Crystal & Symmetry & Case & Method & Remark & Result & experiment \\
\hline
Al$_2$PSb & Cm, no. 8 & - & GW (G₀W₀@HSE06) & - & calculated smallest direct gap 1.808 eV & - \\
Pb$_2$BaBr$_5$Cl & Cm, no. 8 & - & hybrid DFT (HSE06) & - & calculated band gap 4.21 eV & - \\
AlAu$_2$Mg & Cm, no. 8 & - & r²SCAN+SOC & - & density of states within about 0.2 eV of the Fermi level 0.219 states/eV per atom; mean Fermi velocity 10.72 10⁵ m/s & - \\
Mn$_2$ScSi$_2$ & I4/mmm, no. 139 & - & DFT (r2SCAN) & - & net magnetic moment 0.89 μB per atom & - \\
Be$_3$Cd$_2$S$_3$Se$_2$ & R3m, no. 160 & - & DFT (r2SCAN) & - & hole mass (harmonic mean over directions) 0.508 m_e & - \\
ZrSi$_7$ & Fm-3m, no. 225 & at the lattice parameters of ZrAl$_7$ & GAM & doubtful & density of states within about 0.2 eV of the Fermi level 0.395 states/eV per atom & - \\
NiZrSi & P4/nmm, no. 129 & - & SCAN & - & volume 15.0 Å³ per atom & - \\
MgNa$_2$SiTe$_4$ & I-42m, no. 121 & - & LDA (VWN) & - & calculated band gap 0.72 eV & - \\
Pd$_2$Au$_3$ & Immm, no. 71 & - & rev-vdW-DF2 & doubtful: it includes the strain energy of another functional's geometry & formation energy -0.08 eV per atom & - \\
ScSbSe & P4/nmm, no. 129 & - & DFT (r2SCAN) & - & lattice constant a 3.858 Å; lattice constant c 9.830 Å; density 5.577 g/cm³; mean distance to the nearest neighbour 2.804 Å & - \\
Mo$_2$Si$_3$C$_5$ & R3m, no. 160 & +2% (0001) biaxial strain & DFT (r2SCAN) & without LO-TO splitting & highest zone-center phonon frequency 836 cm⁻¹ & - \\
AlZn$_3$ & C2/m, no. 12 & +1% (010) biaxial strain & optB88-vdW & doubtful: the k-mesh, or the interpolation on it, may be too coarse & volume 15.4 Å³ per atom & - \\
TiSn$_2$S$_3$Se$_3$ & P3m1, no. 156 & P = 0.5 GPa & hybrid DFT (HSE06) & - & calculated band gap 0.96 eV & - \\
Ca$_2$Sr$_6$N$_4$Se & R3m, no. 160 & - & hybrid DFT (HSE06) & without LO-TO splitting & highest zone-center phonon frequency 445 cm⁻¹ & - \\
Sn$_3$HfO$_8$ & I-42m, no. 121 & - & DFT (r2SCAN) & - & highest zone-centre vibration of the computed cell 743.5 cm⁻¹ & - \\
BAl$_2$PAs$_2$ & Immm, no. 71 & - & PET-OMat-S (machine-learned potential) & - & volume 16.1 Å³ per atom & - \\
ZrSrP$_2$O$_8$ & C2/m, no. 12 & - & DFT (r2SCAN) & - & lattice constant a 8.327 Å; lattice constant b 5.339 Å; lattice constant c 7.553 Å; density 3.651 g/cm³; mean distance to the nearest neighbour 1.661 Å; β of the conventional cell 92.30 ° & - \\
GeSi3 & Cc & -3% uniaxial strain along [100] & DFT (LDA) & - & density of states within about 0.2 eV of the Fermi level 0.141 states/eV per atom & - \\
B19 AuTi martensite & - & +1% (001) biaxial strain & DFT-PBEsol & - & lowest optical phonon at the zone centre (negative if imaginary) 74.42 cm⁻¹ & - \\
CdZn3SeTe3 & Pmm2 & on the lattice of MgZn3SeTe3 & DFT (r2SCAN) & without LO-TO splitting & highest zone-center phonon frequency 204 cm⁻¹ & - \\
Al$_4$Cu$_2$Fe & I4/mmm, no. 139 & - & DFT (r2SCAN) & - & volume 13.7 Å³ per atom & - \\
Mo & Im-3m, no. 229 & +0.8% (111) biaxial strain & DFT (r2SCAN) & - & resistivity from phonons at 300 K (in the basal plane) 5.584 μΩ cm; resistivity from phonons at 300 K (along c) 5.565 μΩ cm; electron-phonon coupling constant λ 0.425; electrons' mean free path at 300 K 12.98 nm & Mo (bcc, Im-3m): electron–phonon coupling constant = 0.41 (by McMillan's formula, Coulomb pseudopotential taken as 0.13); unstrained Mo (bcc, Im-3m): resistivity = 5 μΩ cm (298 K), resistivity = 5.2 μΩ cm (273 K) \\
CaLaTi4Ir6 & I4/mmm & - & vdW-DF & doubtful: it includes the strain energy of another functional's geometry & formation energy -0.81 eV per atom & - \\
NiFeSi$_8$ & Cmmm, no. 65 & - & SevenNet-0 (machine-learned potential) & - & lowest optical phonon at the zone centre (negative if imaginary) -31.39 cm⁻¹ & - \\